Simulation summary

When orthorhombic MoMg3N4 [Pmn2_1] is calculated with r²SCAN, the shear modulus is 60 GPa and the Young's modulus is 155 GPa.
When CuCdGaS3 [Cm] is calculated with r2SCAN+rVV10, the K0 is 78 GPa.
We ran r²SCAN on the tetragonal Fe7Mn(112) surface [I4/mmm] and found that its surface formation energy is 2.4 J/m2.
We ran r²SCAN on monoclinic Ga4Sc2Ba6O15 [P2/c] and found that its E_f is -2.9 eV/atom.
When β-CrSr2O4 [Pna2_1] is calculated with r2SCAN+U, the K0 is 71 GPa.
We ran r2SCAN+U on orthorhombic NiSm2BaO5 [Immm] and found that its ρ is 7.40 g/cm^3 and its decomposition energy (negative if stable) is -5 meV atom⁻¹.
We ran the RPA on the spins' coupling (on r2SCAN+U's orbitals) on pseudobrookite-type Ti2CoO5 and found that its RPA ferromagnetic stabilization energy is -12 meV per magnetic atom and its RPA cation–anion–cation exchange constant is -5.8 meV.
We ran r²SCAN on orthorhombic IrNiSi [Pnma] and found that its shear modulus is 78 GPa and its Young's modulus is 212 GPa.
We ran r2SCAN+rVV10 on FeTaTe3 [P21/m] and found that its K0 is 29 GPa.
When orthorhombic La3SiO2N3 [Fmm2] is calculated with HSE, the calculated energy gap is 2.5 eV.
We ran r2SCAN+rVV10 on the tetragonal BeZnTe2(112) surface [P-4m2] and found that its surface formation energy is 0.5 J/m2.
When Ti2VO5 [C2/c] is calculated with HSE, the calculated minimum direct band gap is 0.98 eV.